Formula  Space group  Functional  Formation energy [eV per atom]
BaLaPd2Ga2  #164  r²SCAN  -0.75
TlTbMgBr6  #163  r2SCAN+rVV10  -1.71
Ca2LaZn2  #127  r²SCAN  -0.20
Cu3Sn(PO4)4  #6  r²SCAN  -1.76